First-principles data

PBE+U run on MnAlO3 in P-1, neutral oxygen vacancy (VO) (site 3 of 3), 30-atom cell finished: net magnetic moment of the simulation cell (spin only) = 0.000 μ_B, largest on-site spin moment = 4.353 μ_B
PET-OMat-S+D3(BJ) (machine-learned potential) run on Se (elemental selenium) in P3_121, substitutional iodine (ISe), 1 in 27 finished: ΔE_sub = 0.20 eV